Mg2NbRh4In [No. 123] by r²SCAN+SOC => density of states within about 0.4 eV of the Fermi level 0.308 states/eV per atom
Ba3ZrCr2O9 [No. 164], neutral vacancy on the Ba sublattice (site 1 of 2), 30-site supercell by r²SCAN => mean outward shift of the defect site's first shell of neighbours 0.009 Å, largest shift of a host atom 0.191 Å
Y7RuI12 [R-3], Zr substituting for Y (6-fold site), 1 in 14 by PBEsol => density of states within about 0.4 eV of the Fermi level 0.522 states/eV per atom, spin polarisation near the Fermi level -18.60 %, net spin moment of the cell 0.953 μB, largest spin moment on one atom 1.162 μB
BeGeN2 [I-42d], (110) surface, 7.4 Å film by r²SCAN => ionization energy 6.07 eV
NaPS3 [No. 11] by HSE06 => lattice constant a 6.886 Å, lattice constant b 8.039 Å, lattice constant c 9.134 Å
1T-ZrTe2 [No. 164], substitutional K impurity at the Zr site, 1 of 9 replaced by LDA => density of states within about 0.4 eV of the Fermi level 0.390 states/eV per atom
HfPdCu [No. 123], (110)-oriented surface, 7.1 Å thick by MACE-MPA-0 (machine-learned potential) => surface energy 1.44 J/m²
MgSnPAs [No. 24], substitutional Ga impurity at the Sn site, 1 of 8 replaced by PBEsol => substitution energy 0.37 eV
NbMoCo4 [No. 187], neutral vacancy on the Mo sublattice, vs. pure elements, 36 atoms/cell by PBEsol (remark: doubtful: the cells may be in different spin or electronic states, so their differences needn't come from the stated change) => formation energy 2.52 eV
MgLa2Pt2Al3 [Cm] by r²SCAN => volume 21.8 Å³ per atom
Sc4Ag2CuAl [R-3m], neutral Ag-on-Sc antisite (8-fold site), 32-atom cell, from the pure elements by PBEsol => formation energy 0.79 eV
Pt2SnBi [No. 187], (11-20)-oriented surface, 6.4 Å thick by optB86b-vdW => density of states within about 0.2 eV of the Fermi level 0.641 states/eV per atom
2H-WS2 [P63/mmc], neutral Ar interstitial, 24-atom cell, W-rich by r²SCAN+D3(BJ) => formation energy 3.54 eV
InGa6As7 [No. 146], substitutional Sb impurity at the As site (site 2 of 3), 1 of 14 replaced by PBEsol => substitution energy 0.58 eV
Ba3Sr3Ta2N6 [No. 6] by HSE06 (remark: doubtful) => hole mass (harmonic mean over directions) 1.092 m_e
Nb5Si3 [No. 69] by mBEEF => density of states within about 0.4 eV of the Fermi level 0.394 states/eV per atom